Calculated properties

We ran r²SCAN on orthorhombic zirconium tin oxide ZrSnO<sub>4</sub> in #47 and found that its energy relative to the most stable decomposition products is 40 meV per atom.
We ran r²SCAN on orthorhombic BeMg<sub>4</sub>Si<sub>10</sub>O<sub>25</sub> in #67 (remark: without LO-TO splitting) and found that its highest-frequency Γ mode without LO–TO splitting is 1241 cm⁻¹.
When tetragonal intermetallic GaAl<sub>4</sub> in #139 is calculated with r²SCAN, the net magnetic moment μ is 0.00 μ_B/atom.
When half-Heusler PbPdZr (temperature: 900, bands: hse06, carriers: electrons, doping: 19) is calculated with perturbation theory (r2SCAN), the high-frequency dielectric constant ε<sub>∞</sub> used in the AMSET calculation is 20.6.